Relaxed structures from a DFT study of these cases:
- an O vacancy with added N near the interface of amorphous ZrO2 on amorphous Al2O3
- an O vacancy near the interface of amorphous ZrO2 on amorphous Al2O3

They can include metastable forms and reference structures, such as a clean host or a free molecule. Learned potentials proposed many of the starting structures, and made any amorphous part.

A periodic cell (Al52NO157Zr40, charge +2, net moment 1 μB), relaxed in r2SCAN:
250
Lattice="11 0 0 0 11 0 0 0 23.5601" pbc="T T T"
O 0.707 4.513 0.102
Zr 0.01 6.542 0.167
Zr 1.112 9.471 0.312
Zr 4.61 2.24 0.439
O 2.313 0.141 0.519
O 9.607 3.076 0.501
O 3.82 5.366 0.51
O 6.966 7.197 0.508
Zr 8.108 1.784 0.81
O 9.895 8.177 0.996
Zr 7.934 8.867 1.047
Zr 4.41 10 1.046
O 1.383 7.623 1.434
O 4.31 7.735 1.446
O 8.509 10.908 1.401
O 0.835 1.917 1.633
O 7.432 4.944 1.572
O 6.222 9.778 1.783
Zr 5.379 5.735 1.909
O 4.319 1.024 1.999
O 4.985 3.626 2.048
Zr 10.976 3.777 2.138
O 10.182 5.757 2.082
O 0.581 9.933 2.263
O 6.951 1.618 2.595
O 3.186 9.81 2.681
Zr 1.998 0.578 2.76
Zr 10.626 8.145 2.925
O 1.641 4.282 2.999
O 8.461 8.943 3.111
Zr 2.956 7.857 3.246
Zr 8.321 5.317 3.364
O 3.934 6.078 3.385
O 6.668 6.66 3.383
Zr 7.383 10.76 3.394
Zr 5.167 2.316 3.613
O 9.507 3.553 3.598
O 1.183 7.032 3.936
O 3.255 1.563 4.11
O 6.965 3.919 4.237
O 9.005 0.647 4.27
O 9.413 6.946 4.332
O 0.952 0.694 4.496
O 6.078 9.564 4.487
Zr 2.693 4.845 4.554
O 4.422 3.824 4.756
O 10.943 9.017 4.829
Zr 7.473 7.92 4.894
Zr 8.335 2.469 5.035
O 3.417 8.339 5.147
O 6.463 1.446 5.181
O 1.726 3.321 5.608
Zr 10.373 10.784 5.568
O 7.538 5.977 5.762
Zr 0.091 7.114 5.755
O 8.538 9.498 5.789
Zr 2.333 1.367 5.981
Zr 5.845 4.725 6.011
O 1.676 5.825 6.085
Zr 4.775 9.422 6.142
O 4.176 0.391 6.279
O 10.024 1.922 6.302
O 10.2 5.371 6.448
O 4.209 5.898 6.452
O 7.721 3.452 6.741
O 6.452 8.275 6.669
O 1.311 10.819 6.82
O 4.893 3.213 7.226
Zr 0.711 4.099 7.195
O 0.997 8.01 7.355
Zr 5.783 1.357 7.453
Zr 8.452 5.232 7.585
Zr 2.872 6.873 7.592
O 9.95 10.378 7.647
O 7.8 0.712 7.692
Zr 7.84 9.513 7.696
O 1.587 2.332 7.925
O 3.663 8.743 7.944
O 6.391 5.277 8.034
O 8.946 7.482 7.959
O 5.816 10.308 7.965
Zr 9.557 1.548 8.274
O 10.012 3.698 8.415
Zr 0.777 9.785 8.442
O 1.561 5.416 8.501
O 3.931 0.958 8.851
Zr 5.094 4.139 9.056
O 6.133 2.347 9.306
O 4.001 6.115 9.405
Zr 4.29 10.032 9.505
O 0.025 0.707 9.55
O 8.574 5.492 9.627
Zr 2.244 1.738 9.781
O 3.215 3.67 9.814
O 8.486 9.415 9.786
Zr 9.336 7.407 9.915
O 2.176 10.39 9.879
O 5.838 8.545 10.04
O 8.959 2.152 10.144
O 1.989 7.502 10.085
O 0.043 8.613 10.092
Zr 2.099 5.327 10.449
O 0.844 3.705 10.624
Zr 9.682 4.02 10.605
O 5.69 10.92 10.85
Zr 4.683 7.218 10.982
O 5.673 4.102 11.108
O 10.63 6.082 11.08
Zr 5.673 1.902 11.279
Zr 7.201 9.7 11.289
O 3.67 8.919 11.353
Zr 10.142 0.863 11.486
O 3.73 1.654 11.46
O 7.83 7.482 11.451
Zr 1.537 9.006 11.607
O 1.304 1.43 11.762
O 8.104 0.47 11.958
N 6.6 6.744 11.966
O 3.277 6.084 12.087
O 8.434 4.434 12.204
Al 6.759 4.864 12.196
O 10.233 2.727 12.287
O 10.886 10.082 12.307
Al 0.933 3.167 12.361
Al 10.841 6.287 12.845
Al 2.764 1.258 12.917
O 1.166 7.484 13.001
O 6.403 2.144 13.123
O 0.777 4.817 13.149
O 7.294 9.129 13.28
O 2.103 10.47 13.33
Al 7.634 7.358 13.408
O 2.265 2.929 13.533
Al 8.055 1.393 13.586
O 9.201 6.42 13.683
O 9.792 0.764 13.848
Al 2.794 6.652 13.766
O 4.214 0.665 13.884
O 6.742 4.847 13.972
Al 0.301 10.702 14.054
Al 8.506 4.585 14.166
O 3.529 8.253 14.153
Al 3.529 10.04 14.412
O 8.648 2.857 14.503
O 4.464 6.003 14.557
Al 5.559 1.47 14.706
O 7.078 0.475 14.792
Al 1.575 4.103 14.823
Al 6.928 9.733 14.924
O 0.867 1.222 15.023
O 6.799 7.377 15.028
Al 10.239 2.154 15.067
Al 5.505 4.779 15.23
O 2.03 5.841 15.226
Al 4.895 7.642 15.213
O 10.838 3.902 15.417
O 5.206 9.526 15.389
O 10.822 9.678 15.404
O 5.236 3.053 15.47
O 8.265 9.204 15.936
O 2.936 10.697 15.943
O 8.46 5.268 15.968
Al 2.176 1.313 16.213
O 2.363 3.172 16.163
Al 8.246 7.372 16.209
O 10.015 7.119 16.421
O 9.69 1.273 16.51
Al 10.263 5.215 16.608
Al 9.365 10.478 16.562
O 5.191 0.912 16.726
Al 0.086 8.502 16.699
O 4.357 7.45 16.879
O 5.894 4.971 17.036
Al 2.258 6.264 16.984
Al 4.355 10.362 17.067
Al 5.487 2.559 17.198
O 1.656 7.945 17.336
O 7.24 2.878 17.502
Al 7.666 4.68 17.503
O 0.727 5.522 17.537
Al 8.534 1.721 17.735
O 7.376 7.21 17.74
O 8.03 0.048 17.807
O 10.376 9.739 17.831
O 2.499 1.524 17.92
Al 2.545 3.378 17.945
O 3.204 5.192 18.043
Al 5.642 7.737 18.032
O 9.574 4.375 18.084
O 5.622 9.514 18.124
O 3.073 10.097 18.398
O 4.419 3.163 18.514
Al 4.91 5.029 18.596
Al 2.184 8.691 18.86
Al 7.01 10.235 18.938
O 1.164 3.559 19.109
Al 0.157 5.069 19.223
O 9.128 2.082 19.324
O 7.621 5.126 19.254
O 5.324 6.638 19.351
Al 10.703 10.393 19.443
Al 2.67 0.521 19.451
Al 8.04 6.947 19.479
O 0.853 0.654 19.744
O 9.774 6.848 19.653
O 7.698 8.835 19.721
Al 8.814 3.851 19.779
O 0.717 9.005 19.833
O 6.682 0.456 20.245
O 1.136 6.238 20.203
O 3.057 7.932 20.169
O 2.737 2.035 20.444
Al 0.975 2.336 20.376
O 5.313 4.447 20.388
Al 3.959 3.244 20.58
Al 0.035 7.572 20.6
O 9.428 10.79 20.571
Al 8.255 1.298 20.711
O 10.264 4.244 20.723
O 3.712 10.666 20.783
Al 2.696 6.324 21.024
O 7.838 3.055 21.066
Al 5.739 6.065 21.129
O 7.284 6.946 21.184
Al 5.261 0.306 21.442
O 2.969 4.547 21.363
Al 7.223 8.677 21.412
Al 3.948 8.921 21.366
O 5.046 2.235 21.585
O 5.649 9.382 21.65
Al 6.368 3.442 21.848
O 4.367 6.951 21.907
O 0.419 2.405 22.08
O 0.084 8.084 22.31
Al 9.47 10.617 22.331
O 8.409 1.004 22.484
Al 10.318 3.851 22.536
O 6.365 5.052 22.548
O 8.343 9.286 22.606
O 2.005 6.402 22.735
O 9.377 5.493 22.927
O 3.134 8.894 23.047
Al 2.483 4.547 23.129
O 0.019 10.951 23.051
O 5.087 0.347 23.226
O 2.739 2.772 23.437
Al 1.248 1.528 23.461
O 6.549 2.703 23.515
Al 7.707 5.691 23.498
Al 3.494 7.089 23.53

A periodic cell (Al52NO157Zr40, charge +2, net moment 1 μB), relaxed in r2SCAN:
250
Lattice="11 0 0 0 11 0 0 0 23.5601" pbc="T T T"
O 0.689 4.504 0.132
Al 3.261 7.127 0.081
Zr 0.002 6.549 0.15
Zr 4.603 2.251 0.412
Zr 1.098 9.453 0.369
O 9.602 3.085 0.515
O 3.703 5.403 0.548
O 7.055 7.246 0.51
O 2.304 0.134 0.576
Zr 8.116 1.786 0.829
O 10.079 8.273 1.049
Zr 4.462 9.975 1.039
Zr 8.025 8.897 1.08
O 1.643 7.536 1.281
O 4.356 7.765 1.413
O 8.572 10.925 1.446
O 7.433 4.973 1.574
O 0.839 1.919 1.66
O 6.29 9.799 1.775
Zr 5.342 5.777 1.852
O 4.324 1.069 1.987
O 4.992 3.66 1.984
Zr 10.998 3.78 2.137
O 10.205 5.845 2.11
O 0.765 9.785 2.392
O 6.962 1.611 2.61
O 3.339 9.853 2.73
Zr 2.074 0.569 2.76
O 1.632 4.293 3.026
Zr 10.652 8.024 3.043
O 8.488 8.921 3.13
Zr 2.965 7.911 3.243
Zr 8.294 5.323 3.367
O 3.936 6.134 3.363
O 6.644 6.673 3.373
Zr 7.398 10.762 3.43
Zr 5.169 2.369 3.563
O 9.492 3.569 3.562
O 1.252 7.016 3.916
O 3.32 1.525 4.142
O 6.948 3.9 4.203
O 9.037 0.686 4.253
O 9.395 6.934 4.389
O 0.962 0.721 4.457
O 6.054 9.562 4.493
Zr 2.645 4.976 4.563
O 4.394 3.9 4.655
Zr 7.458 7.917 4.873
Zr 8.366 2.488 5.009
O 10.932 8.934 4.953
O 6.45 1.438 5.158
O 3.421 8.344 5.191
Zr 10.412 10.783 5.523
O 1.793 3.361 5.602
O 7.528 5.957 5.702
O 8.515 9.561 5.69
Zr 5.826 4.739 5.923
Zr 2.328 1.381 5.956
Zr 10.887 7.113 6.04
O 1.566 5.871 6.145
Zr 4.771 9.407 6.157
O 10.08 1.98 6.289
O 10.159 5.146 6.283
O 4.124 0.374 6.39
O 4.143 5.872 6.415
O 7.704 3.427 6.705
O 6.49 8.279 6.677
O 1.287 10.825 6.762
O 4.855 3.233 7.126
Zr 0.708 4.066 7.154
Zr 5.808 1.406 7.315
O 1.084 8.055 7.442
Zr 8.475 5.22 7.535
O 7.814 0.756 7.55
Zr 2.86 6.863 7.61
Zr 7.827 9.637 7.593
O 9.93 10.432 7.603
O 9.361 7.294 7.694
O 1.63 2.296 7.906
O 6.413 5.31 7.936
O 3.781 8.683 8.011
O 5.847 10.344 7.975
Zr 9.538 1.588 8.231
O 10.011 3.702 8.427
Zr 0.746 9.838 8.427
O 1.501 5.405 8.525
Zr 5.087 4.218 8.932
O 4.138 1.065 9.083
O 6.253 2.414 9.081
O 4.011 6.031 9.339
O 0.007 0.744 9.525
O 8.376 9.239 9.546
Zr 4.325 10.049 9.509
O 8.596 5.535 9.588
O 2.215 10.478 9.724
Zr 2.182 1.748 9.807
O 3.226 3.619 9.787
Zr 9.463 7.406 9.903
O 8.927 2.151 10.126
O 0.043 8.717 10.07
O 2.249 7.385 10.303
O 5.804 8.372 10.339
Zr 2.086 5.254 10.433
O 0.832 3.606 10.611
Zr 9.649 4.016 10.572
Zr 5.449 1.803 10.824
O 5.804 10.861 10.812
O 5.661 3.985 10.915
Zr 4.242 7.288 10.962
O 10.716 6.028 11.051
Zr 7.293 9.54 11.256
O 3.592 9.165 11.396
Zr 10.16 0.826 11.452
O 3.603 1.612 11.472
O 8.4 7.709 11.627
Zr 1.506 8.985 11.59
O 1.234 1.374 11.792
O 8.182 0.347 11.95
O 8.371 4.384 12.211
O 3.337 5.926 12.194
O 10.176 2.705 12.282
Al 6.658 4.087 12.287
O 10.882 10.077 12.34
Al 0.886 3.124 12.37
O 6.383 2.343 12.835
Al 10.892 6.268 12.819
Al 2.7 1.204 12.94
N 6.54 5.895 12.915
O 1.205 7.469 13.004
O 0.785 4.777 13.131
O 7.06 9.023 13.248
Al 7.776 7.328 13.299
O 2.083 10.463 13.404
Al 8.115 1.366 13.478
O 2.21 2.869 13.554
O 9.309 6.303 13.73
O 4.214 0.687 13.844
Al 2.827 6.623 13.8
O 9.78 0.753 13.886
O 6.738 4.882 14.011
O 3.597 8.231 14.123
Al 0.291 10.687 14.082
Al 8.668 4.595 14.2
Al 5.571 1.636 14.361
Al 3.562 10.038 14.431
O 8.573 2.84 14.452
O 6.959 0.544 14.579
O 4.481 5.979 14.632
Al 1.541 4.085 14.816
Al 6.862 9.793 14.845
O 0.822 1.212 15.086
Al 10.19 2.134 15.085
O 6.851 7.343 15.051
O 2.022 5.819 15.221
Al 4.957 7.648 15.225
O 10.759 3.912 15.364
Al 5.457 4.783 15.377
O 5.2 9.54 15.419
O 10.798 9.661 15.424
O 5.305 3.01 15.46
O 8.209 9.303 15.874
O 2.986 10.742 15.95
O 8.448 5.179 15.983
Al 2.161 1.313 16.237
O 2.345 3.18 16.165
Al 8.188 7.488 16.247
O 9.621 1.285 16.526
O 9.938 7.14 16.452
Al 10.216 5.229 16.621
Al 9.347 10.488 16.586
Al 0.06 8.492 16.721
O 4.356 7.439 16.875
Al 2.245 6.254 16.982
O 5.231 0.837 17.095
O 5.89 4.965 17.097
Al 4.342 10.35 17.146
Al 5.5 2.489 17.255
O 1.632 7.928 17.335
O 7.234 2.877 17.533
Al 7.676 4.662 17.536
O 0.708 5.505 17.503
Al 8.496 1.698 17.789
O 7.348 7.237 17.774
O 10.354 9.735 17.843
O 8.028 0.018 17.858
O 2.477 1.537 17.936
Al 2.537 3.379 17.957
O 3.199 5.19 18.037
O 9.579 4.382 18.115
Al 5.601 7.71 18.072
O 5.577 9.459 18.206
O 3.006 10.087 18.399
O 4.411 3.179 18.543
Al 4.898 5.011 18.651
Al 2.153 8.671 18.873
Al 6.965 10.225 18.975
O 1.16 3.556 19.118
Al 0.149 5.057 19.212
O 7.615 5.128 19.272
O 9.108 2.094 19.358
O 5.291 6.617 19.393
Al 2.665 0.511 19.461
Al 8.008 6.952 19.518
Al 10.693 10.393 19.457
O 9.742 6.85 19.67
O 0.845 0.652 19.753
Al 8.811 3.864 19.816
O 7.674 8.833 19.779
O 0.694 8.998 19.839
O 1.14 6.256 20.131
O 3.055 7.931 20.163
O 6.681 0.452 20.287
Al 0.977 2.331 20.39
O 5.328 4.439 20.439
O 2.734 2.02 20.46
Al 3.96 3.226 20.59
Al 0.02 7.559 20.597
O 9.429 10.802 20.585
Al 8.247 1.302 20.749
O 10.273 4.256 20.741
O 3.723 10.646 20.776
Al 2.685 6.321 21.006
O 7.847 3.076 21.116
Al 5.676 6.079 21.202
O 7.249 6.926 21.229
O 2.965 4.536 21.341
Al 3.936 8.89 21.398
Al 5.254 0.29 21.456
Al 7.216 8.665 21.475
O 5.045 2.233 21.603
O 5.637 9.365 21.714
Al 6.359 3.461 21.872
O 4.292 6.957 21.956
O 0.409 2.401 22.093
O 0.045 8.074 22.301
Al 9.495 10.62 22.337
O 8.423 0.996 22.512
Al 10.311 3.844 22.549
O 6.303 5.063 22.628
O 8.383 9.283 22.627
O 1.914 6.351 22.65
O 9.374 5.495 22.935
O 3.074 8.921 23.046
Al 2.452 4.542 23.109
O 0.031 10.956 23.085
O 5.083 0.351 23.233
O 2.721 2.767 23.422
Al 1.237 1.517 23.483
O 6.56 2.692 23.521
Al 7.705 5.71 23.499

A periodic cell (Al52NO157Zr40, charge +3), relaxed in r2SCAN:
250
Lattice="11 0 0 0 11 0 0 0 23.5601" pbc="T T T"
O 0.689 4.511 0.129
Zr 10.994 6.554 0.148
Al 3.288 7.129 0.081
Zr 1.099 9.467 0.34
Zr 4.602 2.246 0.426
O 9.601 3.088 0.526
O 7.021 7.243 0.489
O 2.305 0.143 0.561
O 3.716 5.405 0.552
Zr 8.12 1.779 0.832
O 10.027 8.275 1
Zr 7.982 8.903 1.06
Zr 4.447 9.987 1.056
O 1.589 7.56 1.325
O 4.341 7.766 1.434
O 8.567 10.919 1.431
O 7.43 4.972 1.558
O 0.838 1.929 1.656
O 6.275 9.806 1.783
Zr 5.355 5.768 1.857
O 4.322 1.048 1.989
O 4.989 3.646 2.007
Zr 0.001 3.79 2.141
O 10.195 5.842 2.083
O 0.7 9.845 2.338
O 6.961 1.596 2.606
O 3.284 9.835 2.726
Zr 2.051 0.575 2.759
O 1.654 4.307 2.998
Zr 10.61 8.105 2.971
O 8.495 8.926 3.105
Zr 2.962 7.892 3.245
Zr 8.308 5.333 3.345
O 3.945 6.117 3.369
O 6.659 6.683 3.353
Zr 7.417 10.76 3.45
Zr 5.188 2.329 3.572
O 9.522 3.602 3.596
O 1.191 7.047 3.942
O 3.325 1.507 4.139
O 9.052 0.718 4.231
O 6.969 3.911 4.2
O 9.413 6.946 4.357
O 0.962 0.727 4.459
Zr 2.716 4.886 4.543
O 6.044 9.562 4.472
O 4.431 3.841 4.696
Zr 7.465 7.919 4.859
O 10.922 8.999 4.876
Zr 8.366 2.508 5.022
O 6.471 1.447 5.173
O 3.403 8.326 5.184
Zr 10.394 10.81 5.518
O 1.771 3.318 5.574
O 7.538 5.974 5.697
O 8.481 9.598 5.668
Zr 0.084 7.106 5.804
Zr 2.344 1.358 5.962
Zr 5.857 4.716 5.952
O 1.672 5.812 6.093
Zr 4.778 9.391 6.143
O 10.083 1.981 6.302
O 4.152 0.359 6.388
O 10.216 5.311 6.4
O 4.205 5.871 6.408
O 6.466 8.255 6.64
O 7.767 3.482 6.714
O 1.307 10.802 6.751
Zr 0.732 4.062 7.136
O 4.902 3.212 7.162
Zr 5.817 1.357 7.365
O 1.048 7.995 7.383
Zr 8.459 5.33 7.532
O 7.811 0.724 7.574
Zr 2.896 6.833 7.595
Zr 7.857 9.521 7.615
O 9.94 10.415 7.588
O 9.024 7.484 7.824
O 1.656 2.294 7.9
O 6.416 5.303 7.963
O 3.751 8.669 7.995
O 5.855 10.286 7.989
Zr 9.518 1.564 8.232
O 10.063 3.694 8.428
Zr 0.744 9.799 8.388
O 1.547 5.375 8.499
Zr 5.117 4.179 8.973
O 4.114 1.027 9.073
O 6.241 2.377 9.15
O 4.027 5.997 9.326
O 10.992 0.742 9.531
Zr 4.316 10.034 9.496
O 8.615 5.544 9.59
O 8.419 9.365 9.629
O 2.184 10.45 9.732
Zr 2.149 1.723 9.809
O 3.246 3.579 9.792
Zr 9.44 7.466 9.905
O 0.065 8.684 10.03
O 8.916 2.187 10.118
O 2.266 7.37 10.267
O 5.828 8.339 10.317
Zr 9.721 4.058 10.447
Zr 2.13 5.239 10.412
O 0.859 3.603 10.589
O 5.766 10.827 10.833
Zr 5.405 1.76 10.881
Zr 4.252 7.286 10.931
O 5.587 3.977 11.008
O 10.717 6.014 11.047
Zr 7.281 9.541 11.273
O 3.598 9.149 11.394
Zr 10.099 0.876 11.454
O 3.535 1.541 11.48
Zr 1.505 9.002 11.543
O 8.448 7.719 11.654
O 1.141 1.417 11.85
O 8.181 0.3 11.961
O 10.078 2.898 12.239
O 3.376 5.928 12.18
O 8.188 4.726 12.308
O 10.861 10.082 12.286
Al 0.842 3.164 12.369
Al 6.561 3.903 12.388
O 6.524 2.205 12.7
N 7.103 5.661 12.771
Al 10.934 6.289 12.804
Al 2.659 1.224 12.976
O 1.241 7.486 12.977
O 0.836 4.814 13.132
Al 7.906 7.331 13.33
O 7.092 8.98 13.267
O 2.048 10.462 13.381
Al 8.003 1.361 13.475
O 2.173 2.885 13.567
O 9.766 0.803 13.807
O 9.424 6.319 13.817
Al 2.831 6.619 13.777
O 4.17 0.682 13.909
O 6.834 4.767 14.029
Al 0.25 10.684 14.023
O 3.588 8.224 14.139
Al 8.819 4.579 14.383
Al 3.493 10.014 14.407
O 8.556 2.83 14.461
O 6.962 0.49 14.647
O 4.515 5.982 14.6
Al 1.52 4.113 14.804
Al 6.881 9.73 14.85
Al 5.413 1.324 14.948
O 6.867 7.285 15.01
O 0.787 1.205 15.065
Al 10.158 2.113 15.052
O 2.041 5.827 15.226
Al 4.956 7.638 15.215
O 10.652 3.994 15.308
Al 5.508 4.805 15.34
O 5.318 3.045 15.443
O 5.199 9.545 15.42
O 10.759 9.672 15.39
O 8.202 9.249 15.904
O 2.925 10.701 15.949
O 8.435 5.258 16.059
Al 2.099 1.294 16.241
O 2.242 3.173 16.177
Al 8.191 7.426 16.255
O 9.612 1.277 16.506
O 9.956 7.157 16.497
Al 9.323 10.478 16.573
O 5.162 0.938 16.748
Al 10.221 5.288 16.682
Al 0.069 8.524 16.705
O 4.387 7.457 16.878
Al 2.246 6.261 16.981
O 5.883 4.918 17.106
Al 4.316 10.342 17.1
Al 5.499 2.61 17.244
O 1.641 7.943 17.322
O 7.242 2.868 17.55
O 0.723 5.505 17.528
Al 7.669 4.664 17.58
O 8.002 0.036 17.839
Al 8.52 1.703 17.793
O 7.334 7.231 17.78
O 10.362 9.768 17.826
O 2.508 1.52 17.926
Al 2.524 3.373 17.955
O 3.199 5.186 18.027
O 9.581 4.381 18.131
Al 5.612 7.763 18.086
O 5.593 9.541 18.166
O 3.035 10.091 18.4
O 4.401 3.165 18.538
Al 4.881 5.038 18.658
Al 2.161 8.677 18.868
Al 6.994 10.231 18.994
O 1.158 3.547 19.121
Al 0.163 5.052 19.241
O 7.616 5.126 19.299
O 9.126 2.092 19.363
O 5.293 6.647 19.39
Al 2.662 0.512 19.473
Al 8.006 6.948 19.528
Al 10.693 10.399 19.451
O 0.844 0.658 19.746
O 9.74 6.854 19.674
Al 8.82 3.863 19.834
O 7.657 8.82 19.774
O 0.694 9.002 19.818
O 1.139 6.259 20.15
O 3.05 7.938 20.168
O 6.675 0.467 20.276
Al 0.971 2.332 20.401
O 5.299 4.455 20.419
O 2.73 2.026 20.46
Al 3.944 3.239 20.613
Al 0.019 7.57 20.593
O 9.416 10.791 20.572
O 10.282 4.253 20.75
Al 8.249 1.305 20.75
O 3.711 10.654 20.782
Al 2.68 6.332 21.027
O 7.84 3.071 21.108
Al 5.673 6.08 21.201
O 7.247 6.924 21.234
O 2.949 4.546 21.357
Al 3.929 8.897 21.402
Al 5.247 0.296 21.46
Al 7.202 8.659 21.476
O 5.042 2.24 21.603
O 5.631 9.373 21.691
Al 6.361 3.449 21.883
O 4.294 6.963 21.958
O 0.408 2.404 22.099
O 0.058 8.09 22.291
Al 9.49 10.616 22.331
O 8.428 1 22.505
Al 10.314 3.846 22.563
O 6.3 5.055 22.613
O 8.364 9.291 22.615
O 1.921 6.37 22.677
O 9.37 5.497 22.924
Al 2.453 4.548 23.128
O 3.081 8.92 23.055
O 0.032 10.962 23.059
O 5.08 0.348 23.233
O 2.726 2.774 23.427
Al 1.241 1.525 23.483
O 6.558 2.685 23.526
Al 7.699 5.714 23.484
